According to PBEsol, In4Al2P5As [P3m1] (-0.8% biaxial strain in the (0001) plane) has an electron effective mass m* of 0.08 m0.

At the r2SCAN level, Pd4Zr3Sb4 [I-42m, No. 121] shows an electron effective mass m* of 0.56 m0.

At the LDA level, MgK2Br2Cl2 [I4/mmm, No. 139] shows an electron effective mass m* of 0.35 m0.

At the r2SCAN level, PbHgSeTe [P3m1] (remark: doubtful: the gap is so narrow that the bands may be inverted) shows an electron effective mass m* of 0.16 m0.